{"compound": "Al", "space_group": "No. 225", "system": "(11 -1 1) facet, unreconstructed, vicinal to (100)", "method": "RPBE on rescaled PBEsol geometries", "remark": "not checked against measurements", "γ_surf [J m⁻²]": 0.9}
{"compound": "BN", "space_group": "No. 216", "system": "γ-line for a rigid shift of 1/2[1-10] on the (111) plane, in the shuffle set, under 2% compressive biaxial strain in the plane", "method": "r2SCAN", "remark": "not checked against measurements", "γ_us (normal relaxation only) [mJ/m²]": 7531, "fractional slip displacement at the energy maximum, relaxed only along the plane normal": 0.5, "theoretical shear strength from the maximum slope of the γ-surface slip path, with relaxation only perpendicular to the slip plane [GPa]": 97.92}
{"compound": "amorphous Ga₂O₃", "system": "O atom (bonded to 3 Ga; 2.86 Å from the defect) at an O vacancy holding one H (charge +1; as H on metal; the missing O was bonded to 3 Ga; nearest metals Ga at 1.7 Å, Ga at 1.9 Å, Ga at 2.1 Å, Ga at 3.3 Å and Ga at 3.4 Å)", "method": "r2SCAN", "remark": "such values missed their lab check; a learned potential made the glass", "¹⁷O NMR quadrupolar coupling parameter C_Q [MHz]": 6.49, "asymmetry η_Q of the quadrupole coupling tensor": 0.34}
{"compound": "α-cristobalite SiO₂(101) at a single-silanol coverage of 4.9 groups/nm²", "system": "etch step (*O)3SiCl + HF(g) + H2O(g) → (*O)2SiClF + *OH + H2O(g) (HF breaking the Si-O back bond, with H2O as the proton's relay), 1.63 nm² cell", "method": "r2SCAN+rVV10", "vacuum-aligned highest occupied level of the product slab, free of gaseous products [eV]": -8.13, "lowest unoccupied eigenvalue of the reacted slab, referenced to the vacuum level, with no gas-phase products present [eV]": -1.50, "dipole moment change Δμ_z per cell (z pointing out of the surface, after minus before the step, any volatile product removed) [e Å]": 0.17}